{"formula": "MoSnS2Se2", "sg": "C2/m", "case": "on the lattice of HfSnS2Se2", "xc": "HSE06 hybrid DFT", "density of electronic states g(E) within roughly 0.2 eV on either side of the Fermi level [states/eV per atom]": 0.280}
{"formula": "PtCo4Ni3", "sg": "Pmm2", "case": "+2% biaxial strain in the (010) plane", "xc": "HSE06 hybrid DFT", "remark": "doubtful: the cells may be in different spin or electronic states, so their differences needn't come from the stated change", "density of electronic states g(E) within roughly 0.2 eV on either side of the Fermi level [states/eV per atom]": 0.319, "spin polarization ratio near the Fermi energy [%]": -33.29, "highest spin magnetic moment among all atomic sites [μB]": 2.198}
{"formula": "LaYSbP", "sg": "R3m", "xc": "HSE06 hybrid DFT", "density of electronic states g(E) within roughly 0.2 eV on either side of the Fermi level [states/eV per atom]": 0.097, "Hill-averaged shear modulus GH [GPa]": 43.17, "modulus of elasticity (Hill average) [GPa]": 107.4, "elastic constant C11 [GPa]": 120.4, "elastic constant C12 [GPa]": 36.90, "elastic constant C13 [GPa]": 49.63}
{"formula": "TiC", "sg": "P-6m2", "xc": "GW (G0W0@PBEsol)", "density of electronic states g(E) within roughly 0.2 eV on either side of the Fermi level [states/eV per atom]": 0.183, "avg. Fermi velocity vF [10⁵ m/s]": 2.788}
{"formula": "In2AlSb3", "sg": "I4/mmm", "case": "+3% uniaxial strain along [110]", "xc": "r2SCAN meta-GGA", "density of electronic states g(E) within roughly 0.2 eV on either side of the Fermi level [states/eV per atom]": 0.571, "ΔE vs. the undeformed cell [meV/atom]": 6.161, "stress along the uniaxial loading direction (positive for tension) [GPa]": 2.535}
{"formula": "TaMo2W3Al2", "sg": "C2", "xc": "DFT-LDA", "density of electronic states g(E) within roughly 0.2 eV on either side of the Fermi level [states/eV per atom]": 0.311}
{"formula": "Nb4Ni3", "sg": "P6/mmm", "case": "on the lattice of Nb4Au3", "xc": "r²SCAN+rVV10", "density of electronic states g(E) within roughly 0.2 eV on either side of the Fermi level [states/eV per atom]": 1.185}
{"formula": "VNi2Zn3", "sg": "P4/mmm", "xc": "HISS", "density of electronic states g(E) within roughly 0.2 eV on either side of the Fermi level [states/eV per atom]": 0.326}